- AlZn2PdY4, (10-10) slab, thickness ≈ 7 Å, indexed as {211} in the underlying cubic cell: vdW-DF2 density of states within about 0.2 eV of the Fermi level 0.925 states/eV per atom
- Rh2Mo(001) surface (#62), slab thickness = 12.3 Å: BEEF-vdW work function 4.50 eV
- SrAg2InGa (Imm2), (010) surface, 4.5 Å film: DFT-PBEsol work function 3.61 eV
- SnInCu (#129): DFT (r2SCAN) volume 21.5 Å³ per atom
- V5Ta (#10): DFT-PBEsol density of states within about 0.4 eV of the Fermi level 1.567 states/eV per atom
- TeO3 (C2/m): HSE06+D3 mean electron mass 0.46 electron masses
- Cs3PS3 (#160), neutral P antisite on the S site, 28-atom simulation cell, with respect to the elemental phases: r2SCAN+rVV10 defect formation energy 2.37 eV
- CaB2N4H16 (#12), substitutional Si impurity at the B site, 1 in every 6 substituted: rVV10 computed widest gap near the Fermi level 3.881 eV, computed gap between filled and empty levels 0.744 eV